DFT results

TaNb<sub>2</sub>N<sub>3</sub> [P-6m2], neutral V<sub>Ta</sub> defect, 24-atom supercell, referenced to the pure elements by GGA-PBE (remark: doubtful: it includes the strain energy of another functional's geometry) -> defect formation enthalpy ΔH<sub>f</sub> 3.53 eV
WSeTe, neutral V<sub>Te</sub> defect in a sheet, 36-atom supercell, referenced to the pure elements by r²SCAN (remark: doubtful: it includes the strain energy of another functional's geometry) -> defect formation enthalpy ΔH<sub>f</sub> 1.86 eV
NbRe3S4Te4 [R3m], neutral S-on-Re antisite, 24-atom cell, from the pure elements by GGA-PBEsol -> defect formation enthalpy ΔH<sub>f</sub> 2.56 eV
Sc<sub>2</sub>InGaO<sub>6</sub> [P-3m1], neutral Cu<sub>i</sub> defect, 30-atom supercell, referenced to the pure elements by GGA-PBEsol -> defect formation enthalpy ΔH<sub>f</sub> 1.69 eV
MoGeSi [I4mm], neutral V<sub>Ge</sub> defect, 27-atom supercell, referenced to the pure elements by PET-OMat-S (machine-learned potential) -> defect formation enthalpy ΔH<sub>f</sub> 1.90 eV
Si<sub>2</sub>CGe [R3m], neutral Ge<sub>Si</sub> defect (site 3 of 4), 32-atom supercell, referenced to the pure elements by PBE+D3(BJ) -> defect formation enthalpy ΔH<sub>f</sub> 0.53 eV
epsilon-AuSn<sub>2</sub>, neutral Sn<sub>Au</sub> defect, 24-atom cell, Sn-rich growth conditions by MACE-MPA-0 (machine-learned potential) -> defect formation enthalpy ΔH<sub>f</sub> 0.41 eV
NbReSi [P31m], neutral Re<sub>Si</sub> defect (6-fold site), 27-atom supercell, referenced to the pure elements by GGA-PBE -> defect formation enthalpy ΔH<sub>f</sub> 2.69 eV
HfTi<sub>2</sub>GeO<sub>8</sub> [Cmm2], neutral V<sub>Ti</sub> defect (site 2 of 2), 24-atom supercell, referenced to the pure elements by TPSS (remark: doubtful: it includes the strain energy of another functional's geometry) -> defect formation enthalpy ΔH<sub>f</sub> 15.54 eV
MgAl<sub>2</sub> [P-3m1], neutral Al<sub>Mg</sub> defect, 27-atom cell, Al-rich growth conditions by r²SCAN (remark: doubtful: it includes the strain energy of another functional's geometry) -> defect formation enthalpy ΔH<sub>f</sub> -0.01 eV
Ti<sub>3</sub>Ta<sub>3</sub>C<sub>4</sub>N<sub>2</sub> [P4mm], neutral V<sub>C</sub> defect (site 3 of 4), 48-atom supercell, referenced to the pure elements by MACE-MPA-0 (machine-learned potential) -> defect formation enthalpy ΔH<sub>f</sub> 0.64 eV
HfNbTi2O8 [P1], neutral Ti interstitial, 36-atom cell, from the pure elements by DFT-LDA (remark: doubtful: it includes the strain energy of another functional's geometry) -> defect formation enthalpy ΔH<sub>f</sub> -0.19 eV
Co<sub>3</sub>NiSi<sub>8</sub> [Pm-3m], neutral V<sub>Co</sub> defect, 24-atom supercell, referenced to the pure elements by MACE-MPA-0 (machine-learned potential) -> defect formation enthalpy ΔH<sub>f</sub> 3.00 eV
HfFeGe [P31m], neutral V<sub>Ge</sub> defect (next to 3 Fe and 6 Hf), 27-atom supercell, referenced to the pure elements by PET-OMat-S (machine-learned potential) -> defect formation enthalpy ΔH<sub>f</sub> 2.96 eV
spinel Lu<sub>2</sub>CdSe<sub>4</sub>, neutral V<sub>Lu</sub> defect, 28-atom supercell, referenced to the pure elements by GGA-PBE (remark: doubtful: it includes the strain energy of another functional's geometry) -> defect formation enthalpy ΔH<sub>f</sub> 7.25 eV
TiMoAl<sub>10</sub> [P312], neutral Ti<sub>Al</sub> defect (site 4 of 5), 36-atom supercell, referenced to the pure elements by PET-OMat-S (machine-learned potential) -> defect formation enthalpy ΔH<sub>f</sub> -0.42 eV
TiHfCN [R3m], neutral V<sub>N</sub> defect, 28-atom supercell, referenced to the pure elements by GGA-PBE -> defect formation enthalpy ΔH<sub>f</sub> 2.65 eV
NaPt2Se3 [P63mc], neutral Se vacancy (site 1 of 2), 24-atom cell, from the pure elements by GGA-PBE (remark: doubtful: it includes the strain energy of another functional's geometry) -> defect formation enthalpy ΔH<sub>f</sub> 2.37 eV
TiNbO4 [P-421m], neutral O vacancy (next to 1 Nb and 2 Ti), 24-atom cell, from the pure elements by MACE-MPA-0 (machine-learned potential) -> defect formation enthalpy ΔH<sub>f</sub> 5.12 eV
Ge<sub>3</sub>Si<sub>3</sub>N<sub>8</sub> [R3], neutral Si<sub>i</sub> defect, 28-atom supercell, referenced to the pure elements by PBE+D3(BJ) (remark: doubtful: it includes the strain energy of another functional's geometry) -> defect formation enthalpy ΔH<sub>f</sub> 7.29 eV
zinc-blende SiGe [F-43m], neutral V<sub>Si</sub> defect, 54-atom cell, Ge-rich growth conditions by PET-OMat-S (machine-learned potential) -> defect formation enthalpy ΔH<sub>f</sub> 2.63 eV
Zr<sub>3</sub>SiO<sub>8</sub> [P-43m], neutral V<sub>Zr</sub> defect, 48-atom supercell, referenced to the pure elements by r²SCAN+rVV10 (remark: doubtful: it includes the strain energy of another functional's geometry) -> defect formation enthalpy ΔH<sub>f</sub> 16.90 eV
Sb<sub>6</sub>SSe<sub>4</sub>Te<sub>4</sub> [Cm], neutral S<sub>i</sub> defect, 30-atom supercell, referenced to the pure elements by r²SCAN+D3(BJ) -> defect formation enthalpy ΔH<sub>f</sub> 0.97 eV
Hf3ZrO8 [Amm2], neutral O vacancy (site 1 of 6), 24-atom cell, from the pure elements by GGA-PBEsol -> defect formation enthalpy ΔH<sub>f</sub> 6.33 eV
Ag<sub>6</sub>InSn [P4/mmm], neutral V<sub>In</sub> defect, 32-atom supercell, referenced to the pure elements by RPBE (remark: doubtful: it includes the strain energy of another functional's geometry) -> defect formation enthalpy ΔH<sub>f</sub> 0.70 eV
Be2YNbSi2 [P-3m1], neutral Be vacancy, 24-atom cell, from the pure elements by PET-OMat-S (machine-learned potential) -> defect formation enthalpy ΔH<sub>f</sub> 0.91 eV
HfGe2Si3N8 [C2], neutral Ge vacancy, 28-atom cell, from the pure elements by GGA-PBEsol -> defect formation enthalpy ΔH<sub>f</sub> 5.21 eV
NaLiHg [P-6m2], neutral Li-on-Hg antisite, 36-atom cell, from the pure elements by LAK (remark: doubtful: it includes the strain energy of another functional's geometry) -> defect formation enthalpy ΔH<sub>f</sub> 0.22 eV
CaHfAs<sub>2</sub> [R-3m], neutral V<sub>Ca</sub> defect, biaxially strained by -0.5% in the (0001) plane ({111} in cubic notation), cell of 28 atoms, elemental reference states by GGA-PBE -> defect formation enthalpy ΔH<sub>f</sub> 3.64 eV
BaSrMgTeO<sub>6</sub> [F-43m], neutral V<sub>Te</sub> defect, 40-atom supercell, referenced to the pure elements by GGA-PBEsol (remark: doubtful) -> defect formation enthalpy ΔH<sub>f</sub> 14.05 eV
skutterudite EuRu<sub>4</sub>P<sub>12</sub>, neutral Eu<sub>i</sub> defect, 34-atom supercell, referenced to the pure elements by PET-OMat-S (machine-learned potential) -> defect formation enthalpy ΔH<sub>f</sub> 3.56 eV
YCu [Pm-3m], neutral Cu vacancy, 32-atom cell, Y-rich by r²SCAN -> defect formation enthalpy ΔH<sub>f</sub> 0.55 eV